Within RPBE//rev-vdW-DF2, the Al(CH$_{3}$)$_{2}$Cl/NiAl(110) adsorption system (Al/Ni-terminated, 8.5 CO/nm² preadsorbed) (lateral cell area: 0.94 nm²) (remark: the same calculation in rev-vdW-DF2 missed its lab check on clean surfaces; it binds differently on the clean surface) is found to have a coverage-induced change in adsorption energy from the clean surface (positive if weaker) of 1.20 eV.

Within optB88-vdW//rev-vdW-DF2, atomic H adsorbed on Ru(0001) precovered with 1.9 acac per nm² (1.59 nm² cell, acac: acetylacetonate) (remark: the same calculation in rev-vdW-DF2 missed its lab check on clean surfaces; the clean surface's cell may differ in width) is found to have a coverage-induced change in adsorption energy from the clean surface (positive if weaker) of 0.03 eV.

Within r2SCAN+rVV10//rev-vdW-DF2, Al(CH$_{3}$)$_{3}$F/Al-terminated RuAl(100) with an F precoverage of 16.7 nm⁻² (lateral cell area: 1.07 nm²) (remark: the same calculation in rev-vdW-DF2 missed its lab check on clean surfaces; the surface itself rearranges; an adsorbed state may be short-lived; the search may have missed a lower arrangement of the layer; it binds differently on the clean surface) is found to have a coverage-induced change in adsorption energy from the clean surface (positive if weaker) of 2.68 eV.

Within r2SCAN+rVV10//rev-vdW-DF2, NH$_{3}$ adsorbed on Mo(110) already carrying 1.7 (CH$_{3}$)$_{3}$CN adsorbates per square nanometre (lateral cell area: 1.75 nm²) (remark: the same calculation in rev-vdW-DF2 missed its lab check on clean surfaces; the clean surface's cell may differ in width) is found to have a coverage-induced change in adsorption energy from the clean surface (positive if weaker) of 0.11 eV.

Within RPBE//rev-vdW-DF2, MoCl$_{5}$/Si-terminated Mo$_{3}$Si(110) with an I precoverage of 5.2 nm⁻² (lateral cell area: 1.35 nm²) (remark: the same calculation in rev-vdW-DF2 missed its lab check on clean surfaces; an adsorbed state may be short-lived; it may split as it lands; it binds differently on the clean surface) is found to have a coverage-induced change in adsorption energy from the clean surface (positive if weaker) of 2.00 eV.

Ni(acac)2 adsorbed on Ni/Si-terminated NiSi(111) precovered with 2.6 Si per nm² (1.54 nm² cell, acac: acetylacetonate) was studied in RPBE//rev-vdW-DF2 (remark: the same calculation in rev-vdW-DF2 missed its lab check on clean surfaces; it binds differently on the clean surface), where its coverage-induced change in adsorption energy from the clean surface (positive if weaker) equals 0.62 eV.

Within rev-vdW-DF2, Rh(acac)(cod) adsorbed on Rh(111) precovered with 5.7 NH per nm² (1.57 nm² cell, acac: acetylacetonate, cod: 1,5-cyclooctadiene) (remark: this method missed its lab check on clean surfaces; it binds differently on the clean surface) is found to have a coverage-induced change in adsorption energy from the clean surface (positive if weaker) of 1.39 eV.

NH3 adsorbed on Ir(111) precovered with 3.1 acac per nm² (1.61 nm² cell, acac: acetylacetonate) was studied in r2SCAN+rVV10//rev-vdW-DF2 (remark: the same calculation in rev-vdW-DF2 missed its lab check on clean surfaces; the layer rearranges into a higher form than its reference, and a lower one may exist; the layer has a lower arrangement that the search missed; the search may have missed a lower arrangement of the layer; the clean surface's cell may differ in width), where its coverage-induced change in adsorption energy from the clean surface (positive if weaker) equals 0.41 eV.

Al(Me-amd) adsorbed on Al-terminated θ-CuAl2(001) precovered with 8.2 N per nm² (1.46 nm² cell, Me-amd: N,N'-dimethylacetamidinate) was studied in optB88-vdW//rev-vdW-DF2 (remark: the same calculation in rev-vdW-DF2 missed its lab check on clean surfaces; the surface itself rearranges; the search may have missed a lower arrangement of the layer; may include a further rebuilding of the surface; it binds differently on the clean surface), where its coverage-induced change in adsorption energy from the clean surface (positive if weaker) equals -0.09 eV.